First-principles data

Crystal & Symmetry & System & Method & Remark & Result & measured \\
\hline
tetragonal BaOsSi & P4/nmm & - & r²SCAN, from the optical spectrum & - & Drude plasma frequency 2.27 eV & - \\
trigonal SbSe & P-3m1 & - & r²SCAN+rVV10 & - & shear modulus μ 21 GPa; Young's modulus of elasticity 52 GPa & - \\
rhombohedral Li$_{2}$Sn$_{2}$Se$_{3}$ & R-3m & - & hybrid DFT (HSE06) & - & calculated energy band gap 0.75 eV & - \\
rhombohedral Zn$_{2}$In$_{2}$S$_{5}$ & R3m & - & Boltzmann equation in r²SCAN+rVV10 & - & r2SCAN BTE coherent share of κ$_{lat}$ at 300 K 3.93 %; κ$_{L}$,max/κ$_{L}$,min at 300 K (r2SCAN, BTE) 2.26; lowest directional κ$_{L}$ at 300 K (r2SCAN+vdW) 1.88 W/m-K; mean fractional phonon linewidth ⟨Γ/ω⟩ at T = 300 K from vdW-corrected r²SCAN 3.8 %; BTE-calculated mean phonon thermal conductivity κ$_{ph}$ at 300 K using the r²SCAN functional 3.46 W/m-K & - \\
diaspore-type ScO(OH) & - & - & DFT (r2SCAN) & - & formation enthalpy -2.82 eV/atom & ScO(OH) (orthorhombic): formation enthalpy -1093.3 kJ/mol (298 K) \\
monoclinic Cu$_{2}$CdSiSe$_{3}$S & Cm & - & DFT (r2SCAN) & - & bulk modulus K 70 GPa & - \\
rhombohedral KIrSe$_{2}$ & R-3m & - & DFT (r2SCAN) & - & magnetic moment per atom 0.00 μB per atom & - \\
trigonal LiSb$_{4}$Se$_{7}$ & P-3m1 & - & G₀W₀@r²SCAN & - & reduction in band dispersion at E$_{F}$ by G₀W₀ corrections to r²SCAN -3 %; occupied quasiparticle bandwidth from one-shot GW on r2SCAN 6.04 eV; Fermi-level renormalisation factor Z from single-shot GW on r²SCAN 0.691 & - \\
monazite LaPO$_{4}$(031) & - & - & DFT (r2SCAN) & perhaps lowered by a distortion & surface formation energy 0.74 J/m^2 & - \\
HgCd2S3 & Cc & temperature: 300, mass of: Hg, mass: 112.4 & Boltzmann equation in r²SCAN+rVV10, with Hg's mass set to 112.4 & - & r2SCAN BTE 4ph share of heat-carrying phonon scattering at T = 300 K with mass substitution on one element 43.0 %; phonon mean free path at 50% cumulative lattice thermal conductivity at 300 K (BTE, r2SCAN, one element's mass changed) 12.5 nm; lattice thermal conductivity along the a axis at 300 K from the Boltzmann transport equation in r2SCAN with the atomic mass of one element changed 1.59 W/m-K; b-direction κ$_{ph}$ at 300 K from the Peierls–Boltzmann equation at the r²SCAN level, with one element assigned a different atomic mass 1.36 W/m-K; lattice thermal conductivity along the c axis at 300 K (BTE, r2SCAN, one element's mass modified) 1.56 W/m-K & - \\
Ni3In & P63/mmc & - & Meep, on r²SCAN & - & wire-grid polarizer extinction ratio at 365 nm 18.3 dB; 365 nm transmittance as a wire-grid polarizer 63 % & - \\
orthorhombic LiNd$_{2}$S$_{3}$(010) & Immm & - & DFT (r2SCAN) & - & surface formation energy 0.57 J/m^2 & - \\
monoclinic Gd$_{2}$MoO$_{6}$ & - & - & hybrid DFT (HSE06) & - & mean free path above which phonons carry half of the heat at 300 K (Boltzmann transport, HSE06) 20.0 nm; relative contribution of four-phonon processes to the scattering of heat-carrying modes at 300 K, from the Boltzmann transport equation with HSE06 5.9 % & - \\
trigonal Ti$_{3}$NbAl$_{2}$ & P-3m1 & - & DFT (r2SCAN) & - & bulk modulus K 130 GPa & - \\
orthorhombic Tb$_{3}$Ag$_{3}$Ga$_{8}$ & Immm & - & DFT (r2SCAN) & - & bulk modulus K 90 GPa & - \\
orthorhombic Y$_{3}$Zn$_{4}$Si$_{4}$(110) & Immm & - & DFT (r2SCAN) & - & surface formation energy 1.21 J/m^2 & - \\
cubic MgTiF$_{6}$ & Fm-3m & - & PBE0 & - & cell volume per atom 14.2 Å3/atom & - \\
Nb3Te2 & I4/mmm & - & r²SCAN+rVV10 & - & mean linear thermal expansion coefficient at 300 K within the full quasi-harmonic approximation (r2SCAN) 10.3 ×10⁻⁶ K⁻¹; r²SCAN coefficient of thermal expansion along the direction of lowest expansion at 300 K 8.0 ×10⁻⁶ K⁻¹; largest principal thermal expansion coefficient at 300 K calculated with r2SCAN 10.4 ×10⁻⁶ K⁻¹ & - \\
trigonal Mn$_{2}$Co$_{3}$Si(10-12) & P-3m1 & - & DFT (r2SCAN) & - & surface formation energy 2.43 J/m^2 & - \\
hexagonal In$_{2}$BP$_{3}$O$_{12}$(0001) & P6$_{3}$/m & - & DFT (r2SCAN) & - & surface formation energy 0.83 J/m^2 & - \\
tetragonal Gd$_{2}$BiO$_{2}$(103) & I4/mmm & - & DFT (r2SCAN) & - & work function Φ 3.31 eV & - \\
Ho2Ga3Si & Pmm2 & - & DFT (r2SCAN) & - & cell volume per atom 19.7 Å3/atom & - \\
Al2SeS2 & I41md & - & DFT (r2SCAN) & - & formation enthalpy -1.17 eV/atom & - \\
Y3Ge5 & P-62c & - & linear response in r²SCAN & - & electron-phonon mass enhancement parameter λ 0.30 & - \\